Simulation summary

| crystal | symmetry | case | method | remark | result |
|---|---|---|---|---|---|
| reaction Mo((CH3)3CN)2(N(CH3)2)2* → Mo(CH3C(CH2)(CH3)N)((CH3)3CN)(N(CH3)2)2* + H* on Mo(110) precovered with 4.6 O per nm² | - | supercell area of 1.75 nm² | harmonic transition-state theory on RPBE//rev-vdW-DF2 | may be too fast, as any rise to the separated fragments isn't counted; the reactant is unbound in this method, so this means little | 200 °C forward rate constant, log10(k/s⁻¹) -0.6; 300 °C forward rate constant, log10(k/s⁻¹) 1.7; 400 °C forward rate constant, log10(k/s⁻¹) 3.3 |
| bcc tantalum | - | diffusion of the Sn_Ta-V_Ta complex, path: the lowest for long-range travel | GGA-PBEsol | a rival form or path lies close; this method missed its lab check | migration barrier at a hydrostatic volumetric strain of -1.5% 0.991 eV; migration barrier at a hydrostatic volumetric strain of +1.5% 0.978 eV; minimum hopping barrier among orientations at ε_biaxial = -2% in the (110) plane 0.917 eV; minimum hopping barrier among orientations at ε_biaxial = +2% in the (110) plane 0.847 eV; migration energy at -1% strain under uniaxial stress along [100], most favorable orientation 0.977 eV; migration energy at +1% strain under uniaxial stress along [100], most favorable orientation 0.970 eV |
| CH3C(C)C(ads) → CH2C(C)C(ads) + H(ads) on the Ru(10-15) surface | - | - | RPBE//rev-vdW-DF2 | - | transition-state energy relative to the adsorbed reactant 0.73 eV |
| 4H-silicon carbide | - | Mg incorporated on the Si sublattice, 4H polytype, charge +1, spin 3/2, on the quasi-cubic site of Si, about C3v symmetry, nucleus: C with 4 Si at 1.90 to 1.92 Å, 3.15 Å from the atom with the most spin | HSE06 | - | isotropic ¹³C hyperfine coupling constant 2.08 MHz; b(¹³C) (where A∥ = a + 2b) -0.90 MHz; integrated spin magnetization in the atom's Voronoi volume 0.059 electrons; s-orbital spin population in the atom's PAW sphere 0.002 electrons; l = 1 component of the spin population in the atom's PAW sphere 0.037 electrons |
| amorphous Si3N4 surface terminated with 4.3 NH2 and 4.3 NH per nm² | - | etch step (*N)3Si(OH) + H2O(g) → (*N)2Si(OH)2 + *NH (H2O breaking the Si-N back bond, with a neighbouring group of the surface as the proton's relay), at the silicon atom that originally has one 1.65 Å Si-O bond and 1.74, 1.75 and 1.77 Å Si-N bonds, losing the 1.75 Å bond, 1.16 nm² per cell | rev-vdW-DF2//r2SCAN+rVV10 | r2SCAN+rVV10 missed its lab check on barriers; its edge-sharing tetrahedra may be unusually reactive; one patch of a glass that a learned potential made; one site of one small amorphous model; the surface is metastable, as it has a lower form | activation barrier relative to the adsorbed reactants 2.17 eV; ΔE‡ measured from the separated reactants 1.63 eV; reverse barrier height 2.18 eV |
| YPt2Sn | P63/mmc | r2SCAN structure | PBEsol + Boltzmann transport with a constant mean free path | the same calculation in r2SCAN missed its lab check; so anisotropic that a polycrystal's value can lie far from the mean | ordinary Hall effect (OHE) coefficient in a weak a-axis magnetic field at 295 K (negative for electrons) 1.93 ×10⁻¹⁰ m³/C; R_H (ordinary, B → 0, B ∥ c, T = 295 K, negative if electron-like) 4.49 ×10⁻¹⁰ m³/C; ordinary Hall effect (OHE) coefficient averaged over orientations at 295 K (weak field, negative for electrons) 2.78 ×10⁻¹⁰ m³/C |
| second transition state in the aqueous oxidation of the Ge-Ge bond of Ge(GeH3)F2-GeH3 (a cluster model of germanium) by peracetic acid | - | 3 further explicit waters, etchant at 1 mol/L, multistep oxidation; at this point: Ge-O forms, Ge-Ge breaks and O-O breaks | B3LYP-D4/C-PCM | - | Ge–Ge(leaving group) distance 2.570 angstrom; imaginary frequency (absolute value) 479 cm^-1 |
| α-zirconium monosilicide | No. 62 | cell edges ordered b < c < a | r2SCAN + Boltzmann transport with electron-phonon scattering | this method missed its lab check on Hall coefficients for a constant mean free path | ordinary Hall effect (OHE) coefficient in a weak a-axis magnetic field at 295 K (negative for electrons) -14.0 ×10⁻¹⁰ m³/C; 295 K ordinary Hall coeff. (low field, B along b, − for electrons, + for holes) -28.9 ×10⁻¹⁰ m³/C; R_H (ordinary, B → 0, B ∥ c, T = 295 K, negative if electron-like) -6.58 ×10⁻¹⁰ m³/C; ordinary Hall effect (OHE) coefficient averaged over orientations at 295 K (weak field, negative for electrons) -16.5 ×10⁻¹⁰ m³/C; phonon-limited μ_H at 295 K (from directional averages) 85 cm2/V·s |
| non-crystalline In–Ga–Zn oxide with [In]:[Ga]:[Zn] = 4:1:1 | - | O atom (bonded to 2 In and 2 Ga; 3.69 Å from the defect) at an O vacancy (charge +2; the missing O was bonded to 3 In and 1 Zn; nearest metals Zn at 2.1 Å, In at 2.4 Å, In at 2.7 Å, In at 2.8 Å and Ga at 3.2 Å) | HSE06 on r2SCAN geometries | such values missed their lab check; a learned potential made the glass; includes a lasting rearrangement of the glass | NQCC C_Q for ¹⁷O 3.61 MHz |
| Cl⁺ fragment ion production via e⁻ + GeCl3(OSiH3) → GeCl2(OSiH3) + Cl⁺ + 2e⁻ in the gas phase | - | - | PBE0-D3(BJ)//ωB97X-D3(BJ) | not checked against measurements | 0 K thermochemical limit for the reaction 16.80 eV |
| indium arsenide (InAs) | No. 186 | IDB*-type inversion domain boundary on the (11-20) plane, image separation of 30 Å | TASK on r2SCAN geometries | not checked against measurements; a shift away from the gap comes only from the repetition | theoretical band gap reduction -0.036 eV; valence-band offset relative to the perfect crystal (positive when the edge is higher) -0.007 eV; ΔE_c relative to the perfect crystal (positive = higher in energy) 0.029 eV |
| Sc(CH3)Cl2* → ScCl2* + CH3* on Al/Sc-terminated Al3Sc(111) | - | - | optB88-vdW//rev-vdW-DF2 | the same calculation in rev-vdW-DF2 missed its lab check | transition-state energy relative to the adsorbed reactant 0.61 eV |
| Ru_Al at the Σ5 (210)[001] STGB of CsCl-type RuAl | - | substituting on the most compressed Al site, one antisite atom per 1.19 nm² | r²SCAN | not checked against measurements | ΔE_seg from a substitutional site in bulk RuAl (negative = attractive) 0.68 eV |
| transfer of one fluorine atom from adsorbed MoNF2 to the Mo/N-terminated β-Mo2N(001) surface to leave adsorbed MoNF | - | - | r2SCAN+rVV10//rev-vdW-DF2 | the same calculation in rev-vdW-DF2 missed its lab check | transition-state energy relative to the adsorbed reactant 0.63 eV |
| polar orthorhombic (Pca21) ZrO2 with Ti on 6.25% of the cation sites | - | 0 GPa, Zr30Ti2O64 quasirandom supercell, single configuration | r2SCAN+rVV10 | - | CN_eff(Ti) 5.7; average first-shell bond length of Ti 2.005 angstrom; CN_eff(Zr) 6.7; average first-shell bond length of Zr 2.143 angstrom; CN_eff(O) 3.4; average first-shell bond length of O 2.132 angstrom |
| wurtzite GaN with Sc on 50% of the cation sites | - | (0001) film at +3% biaxial strain, one quasi-random Ga24Sc24N48 cell | HSE06 on r2SCAN+rVV10 geometries | this method missed its lab check | theoretical band gap (counting any defect levels) 3.2 eV |